compound, space group, functional, remark, mixing enthalpy with respect to C2/m Sc3In2N5 and C2/m Sc3Al2N5 [meV/atom]
Sc3AlInN5, Cm, B3LYP, doubtful: it includes the strain energy of another functional's geometry, 28.09